DFT results

| Crystal | Symmetry | Theory | Remark | Result |
|---|---|---|---|---|
| orthorhombic GdPd | Cmcm, No. 63 | r2SCAN | - | unscreened free-electron (Drude) plasma energy 4.43 eV; lowest of the three principal unscreened plasma energies 3.66 eV; energy of the lowest plasmon mode 11.66 eV; opaque-surface solar absorptance α_sol 46 %; luminous transmittance of a 10 nm thick film 31 %; hyperbolic bandwidth 0.00 eV |
| orthorhombic PbPr2Zn5 | Cmcm, No. 63 | r2SCAN | metallic, and in good metals electrons carry most of the heat | K/μ 1.57; longitudinal wave velocity 4.10 km/s; transverse elastic wave velocity vt 2.41 km/s; average acoustic velocity 2.67 km/s; Debye temperature θD 287 K; lower limit of lattice thermal conductivity 0.65 W/m·K |